Relaxed structures from a DFT study of BF3 adsorbed on bare Pt(111)

They can include metastable forms and reference structures, such as a clean host or a free molecule. Learned potentials proposed many of the starting structures, and made any amorphous part.

A slab (BF3Pt64), relaxed in r2SCAN+rVV10 with the first 32 atoms held:
68
Lattice="11.1024 0 0 -5.5512 9.615 0 0 0 24" pbc="T T F"
Pt 0 1.603 5
Pt 2.776 1.603 5
Pt 5.551 1.603 5
Pt 8.327 1.603 5
Pt -1.388 4.006 5
Pt 1.388 4.006 5
Pt 4.163 4.006 5
Pt 6.939 4.006 5
Pt -2.776 6.41 5
Pt 0 6.41 5
Pt 2.776 6.41 5
Pt 5.551 6.41 5
Pt -4.163 8.814 5
Pt -1.388 8.814 5
Pt 1.388 8.814 5
Pt 4.163 8.814 5
Pt 1.388 0.801 7.266
Pt 4.163 0.801 7.266
Pt 6.939 0.801 7.266
Pt 9.715 0.801 7.266
Pt 0 3.205 7.266
Pt 2.776 3.205 7.266
Pt 5.551 3.205 7.266
Pt 8.327 3.205 7.266
Pt -1.388 5.609 7.266
Pt 1.388 5.609 7.266
Pt 4.163 5.609 7.266
Pt 6.939 5.609 7.266
Pt -2.776 8.012 7.266
Pt 0 8.012 7.266
Pt 2.776 8.012 7.266
Pt 5.551 8.012 7.266
Pt 0 0 9.509
Pt 2.775 0 9.508
Pt 5.551 0 9.509
Pt 8.327 0 9.508
Pt -1.388 2.403 9.509
Pt 1.388 2.403 9.509
Pt 4.163 2.404 9.509
Pt 6.939 2.404 9.509
Pt -2.776 4.807 9.509
Pt 0 4.807 9.508
Pt 2.776 4.807 9.51
Pt 5.551 4.807 9.509
Pt -4.164 7.211 9.51
Pt -1.388 7.211 9.51
Pt 1.388 7.211 9.51
Pt 4.164 7.211 9.51
Pt 0 1.602 11.789
Pt 2.775 1.603 11.789
Pt 5.551 1.604 11.791
Pt 8.327 1.603 11.789
Pt -1.388 4.005 11.789
Pt 1.388 4.005 11.789
Pt 4.163 4.006 11.79
Pt 6.939 4.006 11.79
Pt -2.778 6.408 11.791
Pt 0 6.407 11.787
Pt 2.777 6.408 11.791
Pt 5.551 6.409 11.79
Pt -4.164 8.813 11.789
Pt -1.39 8.815 11.788
Pt 1.39 8.815 11.787
Pt 4.164 8.813 11.789
F 0.035 6.68 14.926
B -0.006 7.993 14.899
F -1.164 8.615 14.926
F 1.111 8.686 14.924

A slab (BF3Pt64), relaxed in r2SCAN+rVV10 with the first 32 atoms held:
68
Lattice="11.1024 0 0 -5.5512 9.615 0 0 0 24" pbc="T T F"
Pt 0 1.603 5
Pt 2.776 1.603 5
Pt 5.551 1.603 5
Pt 8.327 1.603 5
Pt -1.388 4.006 5
Pt 1.388 4.006 5
Pt 4.163 4.006 5
Pt 6.939 4.006 5
Pt -2.776 6.41 5
Pt 0 6.41 5
Pt 2.776 6.41 5
Pt 5.551 6.41 5
Pt -4.163 8.814 5
Pt -1.388 8.814 5
Pt 1.388 8.814 5
Pt 4.163 8.814 5
Pt 1.388 0.801 7.266
Pt 4.163 0.801 7.266
Pt 6.939 0.801 7.266
Pt 9.715 0.801 7.266
Pt 0 3.205 7.266
Pt 2.776 3.205 7.266
Pt 5.551 3.205 7.266
Pt 8.327 3.205 7.266
Pt -1.388 5.609 7.266
Pt 1.388 5.609 7.266
Pt 4.163 5.609 7.266
Pt 6.939 5.609 7.266
Pt -2.776 8.012 7.266
Pt 0 8.012 7.266
Pt 2.776 8.012 7.266
Pt 5.551 8.012 7.266
Pt 0 -0.001 9.509
Pt 2.776 -0.001 9.509
Pt 5.551 0 9.509
Pt 8.327 0 9.509
Pt -1.388 2.403 9.509
Pt 1.388 2.403 9.508
Pt 4.164 2.403 9.509
Pt 6.939 2.403 9.509
Pt -2.776 4.807 9.509
Pt 0 4.807 9.509
Pt 2.776 4.807 9.509
Pt 5.551 4.807 9.509
Pt -4.163 7.211 9.509
Pt -1.388 7.211 9.508
Pt 1.388 7.211 9.51
Pt 4.164 7.211 9.508
Pt 0 1.602 11.789
Pt 2.776 1.602 11.789
Pt 5.552 1.602 11.79
Pt 8.327 1.602 11.79
Pt -1.389 4.005 11.791
Pt 1.388 4.003 11.787
Pt 4.166 4.005 11.791
Pt 6.939 4.006 11.79
Pt -2.776 6.409 11.789
Pt -0.002 6.411 11.787
Pt 2.778 6.411 11.788
Pt 5.552 6.409 11.789
Pt -4.163 8.813 11.789
Pt -1.387 8.814 11.789
Pt 1.388 8.815 11.791
Pt 4.164 8.814 11.789
F 1.44 4.278 14.926
B 1.412 5.592 14.899
F 0.26 6.225 14.924
F 2.537 6.273 14.925

A slab (BF3Pt64), relaxed in r2SCAN+rVV10 with the first 32 atoms held:
68
Lattice="11.1024 0 0 -5.5512 9.615 0 0 0 24" pbc="T T F"
Pt 0 1.603 5
Pt 2.776 1.603 5
Pt 5.551 1.603 5
Pt 8.327 1.603 5
Pt -1.388 4.006 5
Pt 1.388 4.006 5
Pt 4.163 4.006 5
Pt 6.939 4.006 5
Pt -2.776 6.41 5
Pt 0 6.41 5
Pt 2.776 6.41 5
Pt 5.551 6.41 5
Pt -4.163 8.814 5
Pt -1.388 8.814 5
Pt 1.388 8.814 5
Pt 4.163 8.814 5
Pt 1.388 0.801 7.266
Pt 4.163 0.801 7.266
Pt 6.939 0.801 7.266
Pt 9.715 0.801 7.266
Pt 0 3.205 7.266
Pt 2.776 3.205 7.266
Pt 5.551 3.205 7.266
Pt 8.327 3.205 7.266
Pt -1.388 5.609 7.266
Pt 1.388 5.609 7.266
Pt 4.163 5.609 7.266
Pt 6.939 5.609 7.266
Pt -2.776 8.012 7.266
Pt 0 8.012 7.266
Pt 2.776 8.012 7.266
Pt 5.551 8.012 7.266
Pt 2.776 -0.001 9.51
Pt 8.327 -0.001 9.51
Pt -1.388 2.403 9.51
Pt 1.388 2.403 9.509
Pt 4.164 2.403 9.51
Pt 6.939 2.403 9.509
Pt -2.775 4.807 9.509
Pt 0.001 4.806 9.508
Pt 2.776 4.807 9.509
Pt 5.551 4.806 9.509
Pt -4.163 7.21 9.51
Pt -1.389 7.211 9.508
Pt 1.389 7.211 9.508
Pt 4.164 7.21 9.51
Pt -5.551 9.614 9.509
Pt 0 9.614 9.509
Pt 0.001 1.601 11.79
Pt 2.776 1.601 11.789
Pt 5.552 1.6 11.789
Pt 8.327 1.6 11.789
Pt -1.387 4.005 11.789
Pt 1.388 4.005 11.79
Pt 4.164 4.005 11.789
Pt 6.94 4.005 11.789
Pt -2.774 6.409 11.79
Pt 0 6.408 11.787
Pt 2.775 6.408 11.789
Pt 5.552 6.408 11.789
Pt -4.163 8.812 11.79
Pt -1.387 8.81 11.789
Pt 1.388 8.81 11.79
Pt 4.163 8.812 11.79
F -0.667 5.139 14.923
B 0.004 6.27 14.898
F 1.319 6.254 14.936
F -0.64 7.416 14.945

A slab (BF3Pt64), relaxed in rev-vdW-DF2 with the first 32 atoms held:
68
Lattice="11.1835 0 0 -5.5917 9.6852 0 0 0 24.1752" pbc="T T F"
Pt 0 1.615 5.037
Pt 2.796 1.615 5.037
Pt 5.591 1.615 5.037
Pt 8.388 1.615 5.037
Pt -1.398 4.035 5.037
Pt 1.398 4.035 5.037
Pt 4.193 4.035 5.037
Pt 6.99 4.035 5.037
Pt -2.796 6.457 5.037
Pt 0 6.457 5.037
Pt 2.796 6.457 5.037
Pt 5.592 6.457 5.037
Pt -4.193 8.878 5.037
Pt -1.398 8.878 5.037
Pt 1.398 8.878 5.037
Pt 4.193 8.878 5.037
Pt 1.398 0.807 7.319
Pt 4.193 0.807 7.319
Pt 6.99 0.807 7.319
Pt 9.786 0.807 7.319
Pt 0 3.228 7.319
Pt 2.796 3.228 7.319
Pt 5.592 3.228 7.319
Pt 8.388 3.228 7.319
Pt -1.398 5.65 7.319
Pt 1.398 5.65 7.319
Pt 4.193 5.65 7.319
Pt 6.99 5.65 7.319
Pt -2.796 8.07 7.319
Pt 0 8.07 7.319
Pt 2.796 8.07 7.319
Pt 5.592 8.07 7.319
Pt 0 0 9.578
Pt 2.796 0 9.579
Pt 5.592 0 9.578
Pt 8.388 0 9.578
Pt -1.398 2.421 9.577
Pt 1.398 2.421 9.578
Pt 4.194 2.421 9.579
Pt 6.99 2.421 9.578
Pt -2.796 4.842 9.578
Pt 0 4.842 9.578
Pt 2.796 4.842 9.579
Pt 5.591 4.842 9.578
Pt -4.194 7.264 9.578
Pt -1.398 7.264 9.578
Pt 1.399 7.264 9.577
Pt 4.194 7.264 9.579
Pt 0 1.614 11.872
Pt 2.796 1.614 11.873
Pt 5.592 1.614 11.873
Pt 8.388 1.614 11.872
Pt -1.398 4.034 11.87
Pt 1.399 4.035 11.873
Pt 4.194 4.035 11.873
Pt 6.989 4.035 11.873
Pt -2.797 6.457 11.87
Pt 0.001 6.457 11.87
Pt 2.796 6.456 11.873
Pt 5.592 6.456 11.873
Pt -4.194 8.878 11.873
Pt -1.398 8.879 11.873
Pt 1.398 8.878 11.872
Pt 4.194 8.878 11.873
F -1.4 4.33 15.22
B -1.397 5.654 15.204
F -2.542 6.318 15.221
F -0.25 6.313 15.221

A slab (BF3Pt64), relaxed in vdW-DF2 with the first 32 atoms held:
68
Lattice="11.6431 0 0 -5.8215 10.0832 0 0 0 25.1688" pbc="T T F"
Pt 0 1.681 5.244
Pt 2.911 1.681 5.244
Pt 5.821 1.681 5.244
Pt 8.732 1.681 5.244
Pt -1.456 4.201 5.244
Pt 1.456 4.201 5.244
Pt 4.366 4.201 5.244
Pt 7.277 4.201 5.244
Pt -2.911 6.722 5.244
Pt 0 6.722 5.244
Pt 2.911 6.722 5.244
Pt 5.821 6.722 5.244
Pt -4.366 9.243 5.244
Pt -1.456 9.243 5.244
Pt 1.456 9.243 5.244
Pt 4.366 9.243 5.244
Pt 1.456 0.84 7.62
Pt 4.366 0.84 7.62
Pt 7.277 0.84 7.62
Pt 10.188 0.84 7.62
Pt 0 3.361 7.62
Pt 2.911 3.361 7.62
Pt 5.821 3.361 7.62
Pt 8.732 3.361 7.62
Pt -1.456 5.882 7.62
Pt 1.456 5.882 7.62
Pt 4.366 5.882 7.62
Pt 7.277 5.882 7.62
Pt -2.911 8.402 7.62
Pt 0 8.402 7.62
Pt 2.911 8.402 7.62
Pt 5.821 8.402 7.62
Pt 0 -0.001 9.972
Pt 2.911 0 9.972
Pt 5.822 0 9.972
Pt 8.733 0 9.972
Pt -1.455 2.519 9.969
Pt 1.456 2.52 9.972
Pt 4.367 2.52 9.972
Pt 7.277 2.52 9.972
Pt -2.911 5.041 9.971
Pt 0.001 5.041 9.97
Pt 2.911 5.041 9.972
Pt 5.822 5.041 9.972
Pt -4.367 7.563 9.97
Pt -1.455 7.563 9.971
Pt 1.457 7.563 9.97
Pt 4.367 7.562 9.972
Pt 0.001 1.68 12.371
Pt 2.911 1.68 12.371
Pt 5.822 1.68 12.371
Pt 8.733 1.68 12.371
Pt -1.455 4.199 12.366
Pt 1.457 4.2 12.372
Pt 4.367 4.201 12.371
Pt 7.277 4.2 12.372
Pt -2.912 6.722 12.366
Pt 0.003 6.722 12.366
Pt 2.911 6.721 12.371
Pt 5.823 6.721 12.371
Pt -4.365 9.242 12.371
Pt -1.454 9.243 12.372
Pt 1.456 9.242 12.371
Pt 4.367 9.242 12.371
F -1.417 4.503 15.821
B -1.425 5.833 15.813
F -2.581 6.491 15.826
F -0.277 6.506 15.822
